compound  space group  system  functional  remark  result
PtCeSi<sub>2</sub>(131)  Cmcm  -  r²SCAN  -  surface energy 1.3 J m-2
CuNi2TeO6  P1, triclinic  -  r²SCAN+U  the magnetic order is undecided  largest site-resolved magnetic moment 1.68 Bohr magnetons; magnetization 0.11 T; lowest energy among non-FM spin configurations, referenced to FM -15 meV per magnetic atom
GaPtSr<sub>2</sub>  Amm2  spin-orbit: if heavy  the bands' velocities (r²SCAN, with PBEsol's spin-orbit correction)  -  r2SCAN plasma energy including any spin-orbit correction 3.66 eV
PbBaTeO<sub>6</sub>  P312  -  HSE06  -  calculated direct band gap 3.52 eV; calculated band gap including spin-orbit coupling 3.48 eV; ρ 6.34 g/cm3; E<sub>hull</sub> (compound itself excluded from the hull) -32 meV per atom
RuSn  P213  -  HSE06  -  calculated direct band gap 0.54 eV; calculated band gap including spin-orbit coupling 0.34 eV
Ho<sub>2</sub>TeSe<sub>2</sub>  Fddd  temperature: 300  Boltzmann equation in the hybrid HSE06  -  directionally averaged HSE06 κ<sub>L</sub> at room temperature 2.42 W/(m K); HSE06-BTE phonon thermal conductivity at room temperature, minimised over all directions 2.19 W/(m K); max/min LTC anisotropy at room temperature (DFT-HSE06 + BTE) 1.17; average phonon linewidth as a percentage of frequency at room temperature from a BTE calculation at the HSE06 level 1.23 %; κ<sub>C</sub>/(κ<sub>P</sub> + κ<sub>C</sub>) at room temperature (phonon BTE, HSE06) 6.30 %
HgCdO2  C2/m  -  HSE06  -  calculated direct band gap 1.99 eV; calculated band gap including spin-orbit coupling 2.00 eV
OsZrSi  Pnma  -  r²SCAN  -  current spin polarization (I<sub>maj</sub> − I<sub>min</sub>)/(I<sub>maj</sub> + I<sub>min</sub>) 0.00 %; lowest Drude plasma frequency in any crystal direction 0.79 eV; highest Drude plasma frequency along any direction 1.16 eV; bulk resistivity times mean free path, ρ<sub>0λ</sub> 143.9 10⁻¹⁶ Ω m²; resistivity × electron MFP, best axis 131.7 10⁻¹⁶ Ω m²; worst-axis ρλ product 155.2 10⁻¹⁶ Ω m²
La<sub>2</sub>Sr<sub>2</sub>O<sub>5</sub>  Cmcm  -  HSE06  -  ε(0) 23
LaAs2  P21/c  -  r²SCAN+rVV10  -  bulk modulus B<sub>0</sub> 68 GPa
Mg<sub>2</sub>SrP<sub>2</sub>  P-3m1  -  derived from AMSET without the carriers' screening of phonons (r²SCAN's bands fitted to HSE06's, with spin-orbit coupling), and from the phonons' Boltzmann equation (r²SCAN)  -  peak n-type ZT at 600 K with the lattice thermal conductivity scaled from 300 K 0.253
InCu<sub>2</sub>BS<sub>4</sub>  I-4  -  Boltzmann equation in r²SCAN  -  r2SCAN BTE coherent share of κ<sub>lat</sub> at room temperature 3.42 %; ratio of κ<sub>L</sub> in the most conductive direction to that in the least conductive at room temperature (Boltzmann transport, r²SCAN) 1.01; lattice thermal conductivity along the least conductive direction at room temperature (BTE, r2SCAN) 4.32 W/(m K); average phonon linewidth-to-frequency ratio at room temperature from the Boltzmann transport equation with r2SCAN 3.55 %; mean phonon thermal conductivity at room temperature calculated with the r2SCAN functional 4.33 W/(m K)
Ni<sub>2</sub>MgY<sub>2</sub>  P4/mbm  -  r²SCAN  -  atomic volume 20 Å³ per atom
Cr3Si-type SnMo<sub>3</sub>  -  -  GGA-PBEsol  -  magnetization M 0.0 μB per atom
Nb<sub>5</sub>ZrC<sub>5</sub>  C2/m  -  r²SCAN  -  spectral width of the hyperbolic region 0.00 eV; C*<sub>ab</sub> 6; CIELAB L* 77; a* (+ red, − green) -1; CIELAB b* 6; lowest plasma energy E<sub>p</sub> over electric-field directions 3.02 eV
Ti<sub>4</sub>Sr<sub>3</sub>RaO<sub>12</sub>  P4/mmm  -  r²SCANh  without LO-TO splitting  highest Γ-point phonon frequency 796 cm^-1
Ca<sub>5</sub>Ge<sub>3</sub>O<sub>11</sub>  P-1  -  HSE06  -  calculated direct band gap 5.19 eV; calculated band gap including spin-orbit coupling 5.19 eV
SnHgAg<sub>2</sub>TeSe<sub>3</sub>  P1  carriers: holes, per-atom: 0.1  r²SCAN  -  superconducting T<sub>c</sub> at 0.1 holes/atom (r2SCAN) 0.2 K; r2SCAN superconducting transition temperature from anisotropic theory with 0.1 holes per atom 0.2 K; λ (r2SCAN, 0.1 holes/atom) 0.39; logarithmic average phonon frequency ω<sub>log</sub> at 0.1 holes per atom in r2SCAN 6.0 meV
ZnMgGe<sub>2</sub>As<sub>4</sub>  I-4  -  ensemble Monte Carlo (on r²SCAN's valleys corrected by HSE06)  -  electron drift velocity at 100 kV/cm 0.53 10⁷ cm/s
Mg<sub>3</sub>SeS<sub>2</sub>  Cc  -  DD-RSH-CAM with spin-orbit coupling  -  calculated DD-RSH-CAM minimum direct gap minus fundamental gap 0.00 eV
Ti<sub>2</sub>NiO<sub>5</sub>  Cmcm  -  r²SCAN  -  bulk modulus B<sub>0</sub> 187 GPa
Dy2PdGa3  Cm, monoclinic  -  r²SCAN  -  clean-limit coherence length (r2SCAN) 1263 nm; defect-free London length λ<sub>L</sub> 68 nm; λ⟨ω²⟩ (r2SCAN) 81 meV²; logarithmic average phonon frequency ω<sub>log</sub> in r2SCAN 11.7 meV
Ni3Pt4Ga  I4/mmm  -  r²SCAN  -  formation energy per atom -0.3 eV/atom
Ba<sub>2</sub>Te<sub>3</sub>  I4<sub>1</sub>md  -  r²SCAN  -  bulk modulus B<sub>0</sub> 27 GPa